Computed values

At the RPBE//rev-vdW-DF2 level, the reaction CHCC* → CCC* + H* on Si-terminated TaSi2(10-12) (remark: not checked against measurements; the surface itself rearranges) shows a ΔE of reaction with adsorbates at infinite separation of 0.39 eV. At the r2SCAN+rVV10//rev-vdW-DF2 level, the surface reaction MoO₂(NH)Cl(ads) + H(ads) → MoO₂(NH)(ads) + HCl(ads) on Mo/N-terminated β-Mo₂N(001) (remark: this method puts whole depositions too far uphill; the program warned about an electronic state) shows a ΔE of reaction with adsorbates at infinite separation of 2.29 eV. At the HSE06-D3(BJ)//r2SCAN+rVV10 level, the reaction CH3* + H* → CH4(g) (recombinative desorption) at two bonded surface atoms (Ge-CH3 and Sn-H) on otherwise hydrogen-terminated Ge(110) surface (1.36 nm² simulation cell) (remark: not checked against measurements; the surface rearranged as it relaxed) shows an overall reaction energy, products separated of 0.62 eV, a ΔEr to the adsorbed product state, prior to desorption of 0.42 eV and a ΔE_des of the gaseous product of 0.20 eV. According to rev-vdW-DF2, NH₂N* dissociation to NHN* + H* at the (211) surface of rhodium (remark: not checked against measurements) has a ΔE of reaction with adsorbates at infinite separation of -0.55 eV. According to optB88-vdW//r2SCAN+rVV10, the reaction Hf(NEtMe)4 → C12H31HfN4* + H* (by C-H scission; Hf(NEtMe)4 = tetrakis(ethylmethylamido)hafnium) at a full inhibitor layer of trimethoxy(propyl)silane (bound by Si(nPr)(OMe)3 → SiC5H13O2* + CH2O* + ½ H2; 2.0 per nm²), less one molecule per cell, on clean tungsten (110) surface (1.48 nm² periodic slab model) (remark: not checked against measurements; the reference layer relaxed to a lower form) has a ΔE_rxn (separated reactants → adsorbed products) of -1.57 eV. At the rev-vdW-DF2//r2SCAN+rVV10 level, the ligand transfer F* + BCl3 → Cl* + BFCl2, which hands Cl to a top Ga atom (originally bonded to 3 F and 2 O; already with 1 Cl in place of as many F) on fluorinated β-Ga2O3(010), with 11.6 F per nm² (1.37 nm² cell) (remark: not checked against measurements; the ligand ends on another atom; the surface is metastable, as it has a lower form) shows a reaction energy at infinite separation of both reactants and products of -0.88 eV. According to rev-vdW-DF2//r2SCAN+rVV10, the reaction [C4H9O3P]H* + MoO2Cl2 → [C4H9O3P]MoO2Cl* + HCl at a full inhibitor layer of butylphosphonic acid (bound by BuPO3H2 + OH* → PC4H10O3* + H2O; 0.7 per nm²) on methyl-terminated amorphous SiO₂ with residual OH (2.8 Si-CH₃ and 1.4 OH per nm²), a model of SiOCH (1.45 nm² periodic slab model) (remark: not checked against measurements; one patch of a glass that a learned potential made; the slab may have a lower form) has a reaction energy including product desorption, relative to the separated reactants of -0.14 eV. At the r2SCAN+rVV10 level, the reaction [C6H17N2Si]* + MoO2Cl2 → Cl* + [C6H17N2Si]MoO2Cl* at a full inhibitor layer of bis(dimethylamino)dimethylsilane (bound by SiMe2(NMe2)2 → SiC6H17N2* + ½ H2; 1.9 per nm²) on clean ruthenium (0001) surface (1.57 nm² periodic slab model) (remark: not checked against measurements) shows a ΔE_rxn (separated reactants → adsorbed products) of -1.11 eV.